First-principles data

Task: estimate the rev-vdW-DF2 result for the transition state for diffusion of N into the stepped Ir(211) surface (1.4 N atoms/nm², between its most stable site on the surface and that up to 2.15 Å deep).
Answer: maximum displacement of the host atoms 0.92 Å and host strain energy E<sub>strain</sub> 1.82 eV

Q: What does rev-vdW-DF2 give for the transition state for diffusion of B into the Cu(111) surface (2.0 B atoms/nm², between its most stable site on the surface and that up to 2.15 Å deep)?
A: The maximum displacement of the host atoms is 1.01 Å and the host strain energy E<sub>strain</sub> is 1.29 eV.

Task: estimate the rev-vdW-DF2 result for atomic H on the W(110) surface (the most weakly bound atom of an adsorbed layer of 15.8 H atoms/nm² (9 per cell), with the others left on the surface, most stable site).
Answer: largest atomic displacement in the host lattice caused by all the cell's hydrogen atoms together 0.12 Å and host-lattice strain energy per cell due to all H atoms 0.31 eV

Task: estimate the rev-vdW-DF2 result for the transition state for diffusion of H into the Co/Si-terminated CoSi2(110) surface (1.2 H atoms/nm², between its most stable site on the surface and that up to 2.15 Å deep).
Answer: maximum displacement of the host atoms 0.39 Å and host strain energy E<sub>strain</sub> 0.28 eV

Task: estimate the rev-vdW-DF2 result for atomic C on the Pd(100) surface (1.6 C atoms/nm², most stable site).
Answer: maximum displacement of the host atoms 0.13 Å and host strain energy E<sub>strain</sub> 0.16 eV

Q: What does rev-vdW-DF2 give for the transition state for diffusion of B into the Si-terminated tetragonal MoSi2(112) surface (1.2 B atoms/nm², between its most stable site up to 2.15 Å deep and that 2.15 to 4.3 Å deep)?
A: The maximum displacement of the host atoms is 1.69 Å and the host strain energy E<sub>strain</sub> is 2.56 eV.

Q: What does rev-vdW-DF2 give for carbon interstitial in the subsurface region of Ta(110) (1.6 C atoms/nm², most stable site 2.15 to 4.3 Å deep)?
A: The maximum displacement of the host atoms is 0.51 Å and the host strain energy E<sub>strain</sub> is 1.12 eV.

Q: What does rev-vdW-DF2 give for the N adatom on the Al-terminated RuAl(100) surface (the most weakly bound atom of an adsorbed layer of 5.6 N atoms/nm² (4 per cell), with the others left on the surface, most stable site)?
A: The largest atomic displacement in the host lattice caused by all the cell's nitrogen atoms together is 0.42 Å and the host-lattice strain energy per cell due to all N atoms is 2.67 eV.

Task: estimate the rev-vdW-DF2 result for the transition state for H penetration into the Rh(111) surface (the most weakly bound atom of an adsorbed layer of 10.6 H atoms/nm² (6 per cell), with the others left on the surface, between its most stable site on the surface and that up to 2.15 Å deep).
Answer: largest atomic displacement in the host lattice caused by all the cell's hydrogen atoms together 0.14 Å and host-lattice strain energy per cell due to all H atoms 0.28 eV

Q: What does rev-vdW-DF2 give for subsurface interstitial O under the ferromagnetic Co(0001) surface (2.1 O atoms/nm², most stable site 2.15 to 4.3 Å deep)?
A: The maximum displacement of the host atoms is 0.20 Å and the host strain energy E<sub>strain</sub> is 0.87 eV.

Task: estimate the rev-vdW-DF2 result for the transition state for diffusion of H into the Mo(110) surface (the most weakly bound atom of an adsorbed layer of 10.7 H atoms/nm² (6 per cell), with the others left on the surface, between its most stable site on the surface and that up to 2.15 Å deep) (remark: the saddle leads to a state with another adatom moved).
Answer: largest atomic displacement in the host lattice caused by all the cell's hydrogen atoms together 0.18 Å

Q: What does rev-vdW-DF2 give for the P adatom on Al(111) (2.0 P atoms/nm², most stable site)?
A: The maximum displacement of the host atoms is 0.13 Å and the host strain energy E<sub>strain</sub> is 0.13 eV.

Task: estimate the rev-vdW-DF2 result for the transition state for N penetration into the Ru(10-10) surface (1.4 N atoms/nm², between its most stable site up to 2.15 Å deep and that 2.15 to 4.3 Å deep).
Answer: maximum displacement of the host atoms 0.41 Å and host strain energy E<sub>strain</sub> 1.82 eV

Task: estimate the rev-vdW-DF2 result for Si-terminated Mo<sub>3</sub>Si(110) with F at the transition state for inward diffusion (1.5 F atoms/nm², between its most stable site on the surface and that up to 2.15 Å deep) (remark: the saddle leads to a state with a displaced host atom).
Answer: maximum displacement of the host atoms 1.39 Å and host strain energy E<sub>strain</sub> 2.95 eV